According to transition-state theory on r2SCAN+rVV10, the reaction Sc-O + H2O → Sc-OH + H-O of one molecule with one Sc-O bond in amorphous Sc2O3 (at one 2.31 Å bond picked as typical, with the attacked Sc bonded to 7 O, and the leaving O to 4 Sc at angles of 90°, 100° and 132° to the bond) (remark: not checked against measurements; a learned potential made the glass; other bonds change too; the search is unsure in glasses with a metal; includes the molecule's move from another atom, where it may react more easily; rough, as the saddle's unstable mode wasn't resolved; a higher saddle may lie on the way; no tunnelling or back reaction) has a log10 rate coefficient (s⁻¹, molecule already at the bond, 400 °C) of 6.4 and a log10 rate coefficient (s⁻¹, molecule already at the bond, 900 °C) of 9.1.
At the transition-state theory on r2SCAN+rVV10 level, the reaction Ga-O + H2 → Ga-H + H-O of one molecule with one Ga-O bond in non-crystalline InGaZnO₄ (at one 2.13 Å bond picked for a low transition state, with the attacked Ga bonded to 5 O, and the leaving O to 2 Zn, 1 In and 1 Ga at angles of 93°, 121° and 129° to the bond) (remark: not checked against measurements; a learned potential made the glass; may be several orders of magnitude too high; the search is unsure in glasses with a metal; reducing the cations instead may be far more favourable; no tunnelling or back reaction) shows a log10 rate coefficient (s⁻¹, molecule already at the bond, 25 °C) of 5.1 and a log10 of the number of reactions per bond per second at 25 °C when equilibrated with the gas at 1 bar of -11.4.